First-principles data

bismuth octaborate (space group P-1, triclinic)
functional: r²SCAN
total (electronic + ionic) dielectric constant: 7